Computed values

r2SCAN+rVV10 predicts that AlLi2Cl5 in P2_1, no. 4 has a formation energy from the elements of -1.97 eV per atom.